Q: What does rev-vdW-DF2 give for a substitutional Ta impurity at a lattice site 4.5 Å beneath the (111) surface of Pd?
A: The Ta z-coordinate relative to the top atoms of the clean slab (positive towards vacuum) is -4.48 Å, the off-site displacement of Ta is 0.03 Å, the nearest Ta–Pd separation is 2.71 Å, the Bader charge of the tantalum atom is 1.57 e and the largest shift in a host atom's position is 0.04 Å.